Computed values

Within RPBE//r2SCAN+rVV10, the reaction Hf* + en(g) → Hf(en)* (en = ethylenediamine) at a top Hf atom (originally bonded to 4 O and 3 Cl) on chlorine-terminated m-HfO₂(1̄11) with a Cl surface density of 9.2 nm⁻² (cell area 1.31 nm²) (remark: not checked against measurements; includes the strain of a crowded layer; may include a rearrangement of the surface) is found to have a ΔE_rxn for the ligand-uptake step of -3.06 eV. Within r2SCAN-D4//ωB97X-D3(BJ), the gas-phase dissociative electron attachment e⁻ + Nb(NtBu)Cl2 → NbCl2 + NtBu⁻ (remark: not checked against measurements) is found to have a 0 K thermochemical threshold energy of 5.00 eV. the gas-phase abstraction Mo((CH3)3CN)2(N(CH3)2)2 + H → Mo(CH3C(CH2)(CH3)N)((CH3)3CN)(N(CH3)2)2 + H2 was studied in r2SCAN-D4//ωB97X-D3(BJ) (remark: the same calculation in ωB97M-V missed its lab check on activation energies), where its ΔH‡ (298 K, doublet path, vs. separated reactants) equals 8.8 kJ/mol. Within CCSD(T)//ωB97X-D3(BJ), the gas-phase dissociative ionization e⁻ + Hf(NMe2)(OH)2 → Hf(OH)2⁺ + NMe2 + 2 e⁻ (remark: not checked against measurements) is found to have a 0 K thermochemical threshold energy of 10.43 eV. polar o-Hf₀.₅Zr₀.₅O₂ with 6.25% of the cations replaced by Ga and 1.56% of the O sites left vacant as compensation (biaxially strained (+1%) (111) film, one Hf₁₅Zr₁₅Ga₂O₆₃ special quasi-random supercell, monodomain state, direction 1 the long axis and direction 3 the polar axis, with P measured from fluorite) was studied in DFT (r2SCAN) (remark: not checked against measurements), where its out-of-plane d33,f of a substrate-clamped film equals -2.27 pm/V. Within RPBE//rev-vdW-DF2, the reaction Ru(C2H5)Cp(CO)2* → Ru(cyclo[CCHCHCHCH])(C2H5)(CO)2* + H* on Ru(0001) precovered with 3.8 NH per nm² (A = 1.59 nm²) (remark: the barrier may be too high, as the path starts above the reactants' lowest state; the reactant is unbound in this method, so this means little) is found to have a forward barrier Ea,fwd, referenced to the adsorbed reactant of 0.57 eV. Within RPBE-D3//r2SCAN+rVV10, Cr(CO)6 adsorbed on amorphous SiO2 with 4.1 OH per nm² (coverage 0.69 per nm², intact) (remark: the same calculation in r2SCAN+rVV10 missed its lab check; one small patch, and a learned potential made the glass; the surface is metastable, as it has a lower form) is found to have an adsorption energy (negative if bound) of -0.68 eV. Within LDA on r2SCAN+rVV10 geometries, a freestanding (101̄0)-oriented film of wurtzite GaN (P63mc, 6 cation layers thick) (cell: 2×1, cell area: 33 Å², H₂O uptake: 5 per face per cell) (remark: the same calculation in r2SCAN+rVV10 missed its lab check) is found to have a γ_surf (mean of both faces, relative to the crystal and free H2O at 0 K) of -2.14 J/m^2 and a total-energy change on adsorption per H₂O added to the pristine slab (negative if stabilizing) of -1.672 eV. Within a collision-limit estimate on CCSD(T)//PBE0-D3(BJ), the gas-phase reaction AuCl(CO) → AuCl + CO (remark: not checked against measurements) is found to have a log10 of an upper bound on the high-pressure rate constant in s⁻¹ at 200 °C of -5.5, a log10 of an upper bound on the high-pressure rate constant in s⁻¹ at 300 °C of -1.5 and a log10 of an upper bound on the high-pressure rate constant in s⁻¹ at 400 °C of 1.4. Within scalar-relativistic r2SCAN, an isolated pair of neutral Sc and Sr atoms (lowest electronic state found) is found to have a HOMO energy at 1.2 Å of -3.39 eV, a HOMO energy at 1.3 Å of -3.32 eV, a HOMO energy at 1.4 Å of -3.01 eV, a HOMO energy at 1.5 Å of -2.64 eV, a HOMO energy at 1.6 Å of -2.38 eV and a HOMO energy at 1.8 Å of -2.16 eV. Within rev-vdW-DF2, the surface reaction CCHC(CHC)CHC_ads → CCHCCHC_ads + CHC_ads over Co(0001) (remark: not checked against measurements) is found to have a ΔE of reaction with adsorbates at infinite separation of 0.24 eV. the gas-phase dissociative ionization e⁻ + AlH2(iPr) → AlH2 + iPr⁺ + 2 e⁻ was studied in PBE0-D3(BJ)//ωB97X-D3(BJ) (remark: not checked against measurements), where its 0 K thermochemical threshold energy equals 10.19 eV. Within a collision-limit estimate on ωB97M(2)//PBE0-D3(BJ), the gas-phase reaction PMe2Et → PMe2 + Et (remark: not checked against measurements) is found to have a log10 of an upper bound on the high-pressure rate constant in s⁻¹ at 200 °C of -13.9, a log10 of an upper bound on the high-pressure rate constant in s⁻¹ at 300 °C of -8.0 and a log10 of an upper bound on the high-pressure rate constant in s⁻¹ at 400 °C of -3.9. Within r2SCAN+rVV10, one Pb atom on free-standing pristine monolayer 1T-ZrS2 (remark: this method missed its lab check; may not be converged) is found to have an E_bind at the most favourable binding site, free-atom reference, positive when bound of 2.33 eV, a penetration transition-state energy vs. free atom of 2.26 eV, an adsorption energy at the most stable site relative to bulk Pb, negative if more stable than the bulk of 0.77 eV and a transition-state energy for passing through the sheet, relative to bulk Pb of 5.36 eV. Within r2SCAN with HSE06 band edges, Ir incorporated on the Zr sublattice (Ir(Zr)) in ZrO₂ [P4₂/nmc] (remark: spin-orbit coupling matters here, and is left out; less sure for a partly filled d or f shell; an unsure finite-size correction; the host's gap may be too narrow) is found to have a (7+/5+) CTL above the VBM of 1.09 eV and a (7+/5+) CTL below the CBM of 4.62 eV. the gas-phase reaction ReO3(OEt) → ReO3 + OEt was studied in CCSD(T)//PBE0-D3(BJ) (remark: not checked against measurements), where its DH_298 (bond dissociation enthalpy) equals 407.0 kJ/mol. Within RPBE, a 2Si+1Ga-backed N dangling-bond trap near Si₃N₄ on polar-face Al₀.₂₅Ga₀.₇₅N (1.5 Å into the amorphous Si3N4 from interface 1, the metal face, (0001), of Al0.25Ga0.75N against Si3N4, total charge 0, reaction: N• + H2 → N-H + H) (remark: one path at one site in one model; the released atom ends up bonded, not free; more than one step, with one saddle converged; not checked against measurements) is found to have an activation energy for the reverse reaction, Ea,r of 2.23 eV. the H₂F₃⁻-induced splitting of the Si–N bond of the water-solvated silicon nitride cluster SiF₃-NHSiH₃ (with 3 extra explicit water molecules and 1 M etchant, via an associative route) was studied in LC-ωPBE-D3(BJ)/SMD//B3LYP-D4 (remark: this method missed its lab check; the change with temperature is unreliable; ωB97M-V's Si-N barriers are far below those from measured etch rates), where its decadic logarithm of the Eyring–Polanyi rate per bond in s⁻¹ at 80 °C with etchant at 1 mol dm⁻³ equals 6.4. the elementary step Nb(CH₃)₃Cl* + * → Nb(CH₃)₂Cl* + CH₃* on Si-terminated NbSi₂(101̄2) was studied in rev-vdW-DF2 (remark: this method missed its lab check; the path may rise further; the barrier may be too low, as DFT didn't follow the whole path; only an estimate, as no saddle converged), where its forward barrier Ea,fwd, referenced to the adsorbed reactant equals 0.05 eV. Within ωB97M-V/C-PCM//B3LYP-D4, Ge–H bond cleavage by F⁻ in the germanium cluster model GeH(GeH₃)F–H in aqueous solution (with 3 extra explicit water molecules and 1 M etchant, via an associative route) (remark: this method missed its lab check) is found to have a Gibbs free energy of the reactant complex relative to the separated reactants at 25 °C of 47.5 kJ/mol, a Gibbs free energy change for forming the intermediate adduct from the separated reactants at 25 °C of 8.0 kJ/mol, a free energy of the second transition state (Ge–H bond breaking and hydrogen transfer) with respect to the isolated reactants at 25 °C of 161.0 kJ/mol and a ΔG of the product complex vs. separated reactants (25 °C) of -14.3 kJ/mol. Within ωB97M-V//r2SCAN+rVV10, the reaction O-H* + Hf(MeCp)2Me(OMe) → O-Hf(MeCp)2Me* + MeOH (Hf(MeCp)2Me(OMe) = methoxo(methyl)bis(methylcyclopentadienyl)hafnium) on amorphous Al₂O₃ surface bearing 7.2 OH groups per nm² (supercell area of 2.22 nm²) (remark: not checked against measurements; one patch of a glass that a learned potential made; the slab has a lower form) is found to have a ΔE, separated reactants → adsorbed products of -1.49 eV, an E(separated products) − E(separated reactants) of -0.92 eV and a byproduct desorption energy, E_des of 0.57 eV. the protolytic elimination of HBr from NbBr₅ + HI to form NbBr₄I in the gas phase was studied in transition-state theory with Eckart tunneling on PBE0-D3(BJ)//ωB97X-D3(BJ) (remark: the same calculation in ωB97M-V missed its lab check on rates), where its log₁₀[k∞(100 °C)/(cm³ molec⁻¹ s⁻¹)] equals -15.1, its log₁₀[k∞(200 °C)/(cm³ molec⁻¹ s⁻¹)] equals -14.8, its log₁₀[k∞(300 °C)/(cm³ molec⁻¹ s⁻¹)] equals -14.5 and its log₁₀[k∞(400 °C)/(cm³ molec⁻¹ s⁻¹)] equals -14.3. An ordered monolayer of the alkyne C6H10 (Si-H* + R-C≡CH → Si-CH=CHR*, R = butyl) on Si(100)-(2×1), with one H on each dimer atom (3.38 molecules per nm², 2 per cell) was studied in r2SCAN+rVV10 on rev-vdW-DF2 geometries (remark: this kind of calculation missed its lab check; such changes were mostly too negative), where its work function shift relative to the uncoated surface, from the vacuum potential step in the absence of band bending equals -0.91 eV. anti-CdI2-type Ta₂C was studied in optB88-vdW//rev-vdW-DF2 (remark: not checked against measurements), where its formation enthalpy at 298 K including harmonic vibrational contributions equals -0.638 eV atom⁻¹.